Compound	Case	Method	Remark	Result
wurtzite Ga0.75Sc0.25N alloyed with Gd at 8.33% of the cation sites	single-domain, fully relaxed Ga32Sc12Gd4N48 supercell, one special quasi-random structure	DFT-LDA	not checked against measurements	e33 piezoelectric coefficient 2.00 C/m2; e31 piezoelectric coefficient -0.58 C/m2; e15 piezoelectric coefficient -0.31 C/m2; effective thin-film piezoelectric coefficient e31,f -1.68 C/m2
wurtzite GaN alloyed with B at 6.25% of the cation sites	single-domain, fully relaxed Ga45B3N48 supercell, one special quasi-random structure	r2SCAN meta-GGA	not checked against measurements	e33 piezoelectric coefficient 0.62 C/m2; e31 piezoelectric coefficient -0.37 C/m2; e15 piezoelectric coefficient -0.24 C/m2; effective thin-film piezoelectric coefficient e31,f -0.52 C/m2
wurtzite-type GaN containing Si at 18.8% of cation sites and charge-balancing cation vacancies at 6.25% of cation sites	single-domain, fully relaxed Ga36Si9N48 supercell, one special quasi-random structure	r2SCAN meta-GGA	not checked against measurements	e33 piezoelectric coefficient 0.76 C/m2; e31 piezoelectric coefficient -0.40 C/m2; e15 piezoelectric coefficient -0.27 C/m2; effective thin-film piezoelectric coefficient e31,f -0.58 C/m2
wurtzite-type Zn0.67Mg0.33O containing Ti at 2.08% of cation sites and charge-balancing cation vacancies at 2.08% of cation sites	single-domain, fully relaxed Zn30Mg16TiO48 supercell, one special quasi-random structure	r²SCAN+rVV10	not checked against measurements	e33 piezoelectric coefficient 1.49 C/m2; e31 piezoelectric coefficient -0.60 C/m2; e15 piezoelectric coefficient -0.44 C/m2; effective thin-film piezoelectric coefficient e31,f -1.50 C/m2
wurtzite AlN alloyed with Gd at 33.3% of the cation sites	(0001) thin film under -3% biaxial strain, one quasirandom Al32Gd16N48 supercell, monodomain state	r2SCAN meta-GGA	not checked against measurements	e33 piezoelectric coefficient 0.96 C/m2; e31 piezoelectric coefficient -0.85 C/m2; e15 piezoelectric coefficient -0.78 C/m2; effective thin-film piezoelectric coefficient e31,f -1.27 C/m2
o-ZrO2 (Pca21) with Ce on 12.5% of cation sites in a clustered arrangement	fully relaxed (zero stress), Zr28Ce4O64 supercell, single ferroelectric domain, Voigt axes 1 ∥ long lattice vector and 3 ∥ P counted from fluorite	r2SCAN meta-GGA	not checked against measurements	e33 piezoelectric coefficient -1.57 C/m2; e31 piezoelectric coefficient -1.77 C/m2; e32 piezoelectric coefficient -1.83 C/m2; e15 piezoelectric coefficient -0.22 C/m2; e24 piezoelectric coefficient 0.72 C/m2
Dy-substituted polar orthorhombic Hf0.5Zr0.5O2 with Dy on 12.5% of cation sites and 3.12% of the O sites vacant to compensate it	unstressed, one Hf14Zr14Dy4O62 special quasi-random structure, single-domain, long axis labelled 1, positive 3 along the polarization relative to the fluorite parent phase	DFT-LDA	not checked against measurements; functionals disagree widely	e33 piezoelectric coefficient -0.83 C/m2
Al-substituted polar orthorhombic HfO2 with Al on 12.5% of cation sites and 3.12% of the O sites vacant to compensate it	(111) layer strained biaxially by -2%, random alloy modelled by a single Hf28Al4O62 SQS, no domain walls, long axis as 1 and polarization direction as 3, fluorite taken as the nonpolar reference	DFT-LDA	not checked against measurements; a more distorted form of the stress-free polar phase is lower	e33 piezoelectric coefficient -2.84 C/m2; e31 piezoelectric coefficient -1.43 C/m2; e32 piezoelectric coefficient -1.55 C/m2; e15 piezoelectric coefficient 0.07 C/m2; e24 piezoelectric coefficient 0.72 C/m2
wurtzite-type Zn0.67Mg0.33O containing La at 8.33% of cation sites and charge-balancing cation vacancies at 4.17% of cation sites	single-domain, fully relaxed Zn26Mg16La4O48 supercell, one special quasi-random structure	r2SCAN meta-GGA	not checked against measurements	e33 piezoelectric coefficient 1.63 C/m2; e31 piezoelectric coefficient -0.56 C/m2; e15 piezoelectric coefficient -0.86 C/m2; effective thin-film piezoelectric coefficient e31,f -1.45 C/m2
Sr-substituted polar orthorhombic Hf0.5Zr0.5O2 with Sr on 3.12% of cation sites and 1.56% of the O sites vacant to compensate it	(111) layer strained biaxially by -2%, random alloy modelled by a single Zr16Hf15SrO63 SQS, no domain walls, long axis as 1 and polarization direction as 3, fluorite taken as the nonpolar reference	r2SCAN meta-GGA	not checked against measurements	e33 piezoelectric coefficient -1.77 C/m2; e31 piezoelectric coefficient -1.33 C/m2; e32 piezoelectric coefficient -1.88 C/m2; e15 piezoelectric coefficient -0.19 C/m2; e24 piezoelectric coefficient 0.66 C/m2
polar Pca2₁ phase of ZrO2 with 9.38 cat.% Al and 9.38 cat.% V	unstressed, one Zr26Al3V3O64 special quasi-random structure, single-domain, long axis labelled 1, positive 3 along the polarization relative to the fluorite parent phase	GGA-PBEsol	not checked against measurements; functionals disagree widely	e33 piezoelectric coefficient -0.21 C/m2
wurtzite GaN alloyed with Er at 41.7% of the cation sites	single-domain, fully relaxed Ga28Er20N48 supercell, one special quasi-random structure	r2SCAN meta-GGA	not checked against measurements	e33 piezoelectric coefficient 1.83 C/m2; e31 piezoelectric coefficient -0.57 C/m2; e15 piezoelectric coefficient -0.29 C/m2; effective thin-film piezoelectric coefficient e31,f -1.69 C/m2
La-substituted polar orthorhombic ZrO2 with La on 6.25% of cation sites and 1.56% of the O sites vacant to compensate it	(001) layer strained biaxially by -3%, random alloy modelled by a single Zr30La2O63 SQS, no domain walls, long axis as 1 and polarization direction as 3, fluorite taken as the nonpolar reference	GGA-PBEsol	not checked against measurements; functionals disagree widely	e33 piezoelectric coefficient -0.48 C/m2
w-ZnO with 4.17% S on the anion sublattice	σ = 0, Zn48O46S2 supercell, monodomain	DFT-LDA	not checked against measurements	e33 piezoelectric coefficient 1.29 C/m2; e31 piezoelectric coefficient -0.66 C/m2; e15 piezoelectric coefficient -0.51 C/m2; effective thin-film piezoelectric coefficient e31,f -1.31 C/m2
polar orthorhombic (Pca21) Hf0.5Zr0.5O2 with Eu on 6.25% of the cation sites and compensating vacancies on 1.56% of the O sites	stress-free, one quasi-random Hf15Zr15Eu2O63 cell, single domain, axis 1 the long one and 3 along the polarization as counted from fluorite	r2SCAN meta-GGA	not checked against measurements	e33 piezoelectric coefficient -1.37 C/m2; e31 piezoelectric coefficient -1.64 C/m2; e32 piezoelectric coefficient -1.64 C/m2; e15 piezoelectric coefficient -0.27 C/m2; e24 piezoelectric coefficient 0.64 C/m2
wurtzite AlN alloyed with Sb at 25% of the cation sites	single-domain, fully relaxed Al36Sb12N48 supercell, one special quasi-random structure	r²SCAN+rVV10	not checked against measurements	e33 piezoelectric coefficient 0.17 C/m2; e31 piezoelectric coefficient 0.30 C/m2; e15 piezoelectric coefficient -0.19 C/m2; effective thin-film piezoelectric coefficient e31,f 0.24 C/m2
wurtzite GaN alloyed with Lu at 4.17% of the cation sites	single-domain, fully relaxed Ga46Lu2N48 supercell, one special quasi-random structure	r²SCAN+rVV10	not checked against measurements	e33 piezoelectric coefficient 0.87 C/m2; e31 piezoelectric coefficient -0.45 C/m2; e15 piezoelectric coefficient -0.31 C/m2; effective thin-film piezoelectric coefficient e31,f -0.70 C/m2
wurtzite GaN with Gd on 33.3% of the cation sites	(0001) film at +2% biaxial strain, one quasi-random Ga32Gd16N48 cell, single domain	DFT-LDA	not checked against measurements	e33 piezoelectric coefficient 2.05 C/m2; e31 piezoelectric coefficient -0.58 C/m2; e15 piezoelectric coefficient -0.25 C/m2; effective thin-film piezoelectric coefficient e31,f -1.66 C/m2
Ca-substituted polar orthorhombic ZrO2 with Ca on 3.12% of cation sites and 1.56% of the O sites vacant to compensate it	(001) layer strained biaxially by +2%, random alloy modelled by a single Zr31CaO63 SQS, no domain walls, long axis as 1 and polarization direction as 3, fluorite taken as the nonpolar reference	DFT-LDA	not checked against measurements	e33 piezoelectric coefficient -2.15 C/m2; e31 piezoelectric coefficient -1.91 C/m2; e32 piezoelectric coefficient -1.85 C/m2; e15 piezoelectric coefficient -0.38 C/m2; e24 piezoelectric coefficient 0.59 C/m2
polar Pca2₁ phase of ZrO2 with 12.5 cat.% Gd and 12.5 cat.% Ta	unstressed, one Zr24Gd4Ta4O64 special quasi-random structure, single-domain, long axis labelled 1, positive 3 along the polarization relative to the fluorite parent phase	r2SCAN meta-GGA	not checked against measurements	e33 piezoelectric coefficient -2.22 C/m2; e31 piezoelectric coefficient -3.00 C/m2; e32 piezoelectric coefficient -2.32 C/m2; e15 piezoelectric coefficient -0.44 C/m2; e24 piezoelectric coefficient 0.75 C/m2
Sr-substituted polar orthorhombic ZrO2 with Sr on 6.25% of cation sites and 3.12% of the O sites vacant to compensate it	(001) layer strained biaxially by +2%, random alloy modelled by a single Zr30Sr2O62 SQS, no domain walls, long axis as 1 and polarization direction as 3, fluorite taken as the nonpolar reference	r2SCAN meta-GGA	not checked against measurements	e33 piezoelectric coefficient -2.00 C/m2; e31 piezoelectric coefficient -2.94 C/m2; e32 piezoelectric coefficient -2.54 C/m2; e15 piezoelectric coefficient -0.89 C/m2; e24 piezoelectric coefficient 0.28 C/m2
wurtzite ZnO alloyed with Mg at 66.7% of the cation sites	(0001) thin film under -1% biaxial strain, one quasirandom Mg32Zn16O48 supercell, monodomain state	r²SCAN+rVV10	not checked against measurements	e33 piezoelectric coefficient 1.45 C/m2; e31 piezoelectric coefficient -0.70 C/m2; e15 piezoelectric coefficient -0.49 C/m2; effective thin-film piezoelectric coefficient e31,f -1.49 C/m2
polar orthorhombic HfO2 (space group 29) with a cation-site Si fraction of 6.25%	(001) layer strained biaxially by -1%, random alloy modelled by a single Hf30Si2O64 SQS, no domain walls, long axis as 1 and polarization direction as 3, fluorite taken as the nonpolar reference	r²SCAN+rVV10	not checked against measurements	e33 piezoelectric coefficient -1.61 C/m2; e31 piezoelectric coefficient -2.19 C/m2; e32 piezoelectric coefficient -1.71 C/m2; e15 piezoelectric coefficient -0.46 C/m2; e24 piezoelectric coefficient 0.96 C/m2
Mg and Ta co-doped wurtzite AlN (25% and 12.5% of cation sites, respectively)	(0001) thin film under 0% biaxial strain, one quasirandom Al30Mg12Ta6N48 supercell, monodomain state	r2SCAN meta-GGA	not checked against measurements	e33 piezoelectric coefficient 1.96 C/m2; e31 piezoelectric coefficient -0.53 C/m2; e15 piezoelectric coefficient -0.25 C/m2; effective thin-film piezoelectric coefficient e31,f -1.45 C/m2